First-principles data

Q: What does PBE+D3(BJ) give for a 2D sheet of B2S2Te (P-3m1, trigonal) (3 layers thick)?
A: The WF is 3.67 eV.

Task: estimate the DFT-PBEsol result for Ta2MoCo (Fm-3m).
Answer: calculated bandgap energy 0.00 eV

Task: estimate the PET-MAD-S 1.6+D3(BJ) (machine-learned potential) result for Sb6SSe4Te4 (Cm).
Answer: lowest zone-center optical phonon frequency (negative if imaginary) 42.46 1/cm

Task: estimate the DFT (LDA) result for a (111)-oriented surface of CaF2-type CoSi2 (film thickness 6.1 Å).
Answer: WF 5.28 eV
Measurements on CoSi2 (Fm-3m) find a work function of 4.55 eV (polycrystal).